DFT results

## Sr2In2PAs [P-6m2], on the lattice of Sr2Au2PAs
PET-OMat-S (machine-learned potential) results
lowest optical phonon at the zone centre (negative if imaginary): -94.45 cm⁻¹

## RbK2Bi [Fm-3m]
DFT (LDA) results
volume: 37 Å³ per atom

## NbV3O10 [Pm]
r2SCAN+rVV10 results
remark: doubtful: it includes the strain energy of another functional's geometry
energy of mixing from V2O5 and Nb2O5 in the Pmmn structure: 13.99 meV/atom

## InCu6Mg [P-6m2, hexagonal]
DFT-HSE06 results
volume: 14 Å³ per atom